Calculated properties

## Te2SiO6 (space group P21/c)
PBEsol results
ΔH$_f$: -1.68 eV atom⁻¹

## Janus SnSSe
PBE+D3 results
ΔH$_f$: -0.42 eV atom⁻¹